TaWMo4 (space group Cmmm, No. 65), -2% biaxial strain in the (010) plane | r²SCAN | cell length a: 4.398 angstrom | lattice parameter b: 9.678 angstrom | cell parameter along the c axis: 4.396 angstrom | density: 13.29 g/cm^3 | average nearest-neighbour interatomic distance: 2.713 angstrom | shortest center-to-vertex distance in the Mo coordination polyhedron: 2.699 angstrom
Sr4ZrPb3O12 (space group P-1), +0.8% biaxial strain in the (010) plane | r²SCAN | cell length a: 5.897 angstrom | lattice parameter b: 5.916 angstrom | cell parameter along the c axis: 8.384 angstrom | density: 7.126 g/cm^3 | average nearest-neighbour interatomic distance: 2.213 angstrom | shortest center-to-vertex distance in the Sr coordination polyhedron: 2.504 angstrom
Pt3CuAl2 (space group P3m1, No. 156), +3.6% biaxial strain in the (0001) plane | r²SCAN | cell length a: 2.935 angstrom | cell parameter along the c axis: 12.30 angstrom | density: 12.72 g/cm^3 | average nearest-neighbour interatomic distance: 2.541 angstrom | shortest center-to-vertex distance in the Cu coordination polyhedron: 2.597 angstrom | distance from copper to the furthest atom in its first coordination sphere: 2.935 angstrom
Co3GeAl2 (space group P4/mmm, No. 123) | r²SCAN | cell length a: 2.856 angstrom | cell parameter along the c axis: 8.480 angstrom | density: 7.285 g/cm^3 | average nearest-neighbour interatomic distance: 2.442 angstrom